one-shot HSE06 on r2SCAN+rVV10 orbitals and geometries run on unsupported ultrathin film of alpha-phase Ga2O3 (corundum, R-3c) consisting of 14 cation layers parallel to (01-12), pristine surface, indexed using lattice parameters 5.0, 5.0 and 13.4 Å (remark: not checked against measurements; the k-mesh can miss a band edge) finished: ionisation potential averaged over the two faces = 7.80 eV, electron affinity averaged over both surfaces = 3.69 eV, calculated E_gap (counting any surface states) = 4.11 eV
HSE06 on r2SCAN+rVV10 geometries run on substrate-free ZrO2 film 8 cation layers thick, cut parallel to the (112) plane of the tetragonal P42/nmc crystal, hkl for a 3.6 × 3.6 × 5.2 Å cell, ε_biax = -3%, bare (remark: this method missed its lab check; it may have no barrier to the lower form; only metastable; the k-mesh can miss a band edge) finished: ionisation potential from the bulk valence band maximum averaged over the two faces = 7.89 eV
one-shot HSE06 on r2SCAN+rVV10 orbitals and geometries run on unsupported (100) nanosheet comprising 6 cationic layers of orthorhombic Pbcn-Hf0.5Zr0.5O2, -3% equibiaxial strain, adsorbate-free, plane-by-plane Hf/Zr alternation, hkl relative to a 4.9 × 5.7 × 5.2 Å cell (remark: not checked against measurements; the film left that phase as it relaxed, and what it became depends on the search; the k-mesh can miss a band edge) finished: ionisation potential averaged over the two faces = 8.39 eV, electron affinity averaged over both surfaces = 3.23 eV, calculated E_gap (counting any surface states) = 5.17 eV
one-shot HSE06 on r2SCAN+rVV10 orbitals and geometries run on unsupported ultrathin film of alpha-phase Al2O3 (corundum, R-3c) consisting of 8 cation layers parallel to (01-12), planes indexed in a 4.8 Å × 4.8 Å × 13.0 Å cell, no surface passivation, after in-plane cell relaxation, using pre-relaxation areas (remark: this method missed its lab check; the k-mesh can miss a band edge) finished: ionisation potential from the bulk valence band maximum averaged over the two faces = 8.09 eV
r2SCAN+rVV10 run on slab model of the orthorhombic Pca21 HfO2 (001) surface (free-standing, 6 cation layers), c as the polar axis, each termination takes up 1 HCl per cell of area 26 Å², terminations named for their as-cleaved polarity (remark: not checked against measurements; the film left that phase as it relaxed, and what it became depends on the search; sensitive to the arrangement of H; the k-mesh can miss a band edge) finished: ionization energy I at the face with positive polarization charge = 7.94 eV, ionization potential of the negatively polarized surface = 7.37 eV, χ (P⁺ surface) = 3.72 eV, EA (negative polar face) = 3.15 eV, calculated E_gap (counting any surface states) = 4.22 eV
r2SCAN+rVV10 run on free-standing TiO2 in the rutile structure (P42/mnm, (100) slab, thickness = 6 cation layers), 2×2 surface supercell (54 Å²), each surface carrying 3 substitutional NH on O sites (remark: the same calculation in HSE06 missed its lab check; sensitive to the arrangement of H; the k-mesh can miss a band edge) finished: ionisation energy from the bulk band edge (face with the higher vacuum level) = 6.24 eV, E_vac − E_VBM(bulk) on the side with the lower vacuum level = 6.21 eV
one-shot HSE06 on r2SCAN+rVV10 orbitals and geometries run on 6-cation-layer free-standing (10-10) slab of hexagonal wurtzite AlN (P63mc), 3x2 slab supercell without adsorbates (remark: this method missed its lab check; the k-mesh can miss a band edge) finished: ionisation potential from the bulk valence band maximum averaged over the two faces = 6.83 eV
r2SCAN+rVV10 run on m-HfO2 (-111) slab in vacuum (P21/c, 6 cation layers), 2×1 cell, bare, doped with 1 Si for Hf per 87 Å² cell, dopants in the second cation layer (remark: not checked against measurements; the k-mesh can miss a band edge) finished: IP (surface near the dopants) = 6.80 eV, E_vac − E_VBM at the far surface = 6.85 eV, E_vac − E_CBM at the surface near the dopants = 2.59 eV, surface electron affinity on the side of the slab furthest from the dopant atoms = 2.64 eV, calculated E_gap (counting any surface states) = 4.21 eV
HSE06 on r2SCAN+rVV10 geometries run on free-standing SnO2 in the rutile structure (P42/mnm, (100) slab, thickness = 3 cation layers), bare surfaces (remark: this method missed its lab check; the k-mesh can miss a band edge) finished: ionisation potential from the bulk valence band maximum averaged over the two faces = 9.17 eV
HSE06 on r2SCAN+rVV10 geometries run on free-standing (10-10) film of 3 cation layers cut from hexagonal (P-3m1) La2O3, pristine surface, indexed using lattice parameters 3.9, 3.9 and 6.1 Å (remark: not checked against measurements; the k-mesh can miss a band edge) finished: ionisation potential averaged over the two faces = 5.61 eV, electron affinity averaged over both surfaces = 1.56 eV, calculated E_gap (counting any surface states) = 4.04 eV